YAu₂ZnGa [No. 119] was studied in r2SCAN, where its product of resistivity and electron mean free path along the least favourable axis equals 15.3 ×10⁻¹⁶ Ω m². V₅Pd [No. 65] was studied in r2SCAN, where its product of resistivity and electron mean free path along the least favourable axis equals 20.5 ×10⁻¹⁶ Ω m². LaIrSn3 [I4mm] was studied in r2SCAN, where its product of resistivity and electron mean free path along the least favourable axis equals 31.7 ×10⁻¹⁶ Ω m². Within r2SCAN, Ba2Pt6GaB [R-3m] is found to have a product of resistivity and electron mean free path along the least favourable axis of 53.6 ×10⁻¹⁶ Ω m². Within r2SCAN, LaAg4Ga8 [I4/mmm] is found to have a product of resistivity and electron mean free path along the least favourable axis of 21.9 ×10⁻¹⁶ Ω m². Within r2SCAN, Ni₃Te₂ [No. 11] is found to have a product of resistivity and electron mean free path along the least favourable axis of 24.0 ×10⁻¹⁶ Ω m². Within r2SCAN, RhIr [No. 141] is found to have a product of resistivity and electron mean free path along the least favourable axis of 4.93 ×10⁻¹⁶ Ω m². Within r2SCAN, Hf₄NiC₂ [No. 63] is found to have a product of resistivity and electron mean free path along the least favourable axis of 64.2 ×10⁻¹⁶ Ω m².